DFT results

monoclinic HfO2 (space group P21/c), interstitial B, net spin 1 μB at charge -2 and 0 μB at charge -3, in a metastable form at charge -2
functional: HISS
remark: one charge is never the lowest (negative U); this method missed its lab check
(3−/2−) charge transition level above the VBM: 5.21 eV
(3−/2−) charge transition level below the CBM: 1.37 eV

4H-silicon carbide (space group P63mc), chromium-on-silicon substitution (Cr_Si), substitutional site 2b, coordination number 4 with C ligands, mean bond length at the site 1.89 Å
functional: DD-RSH-CAM
remark: less sure for a partly filled d or f shell; this method missed its lab check
(1−/0) charge transition level above the VBM: 2.23 eV
(1−/0) charge transition level below the CBM: 1.11 eV
observed: SiC (4H, P63mc): defect level below the conduction band = 0.74 eV (for Cr, acceptor), defect level below the conduction band = 0.18 eV (for Cr, acceptor)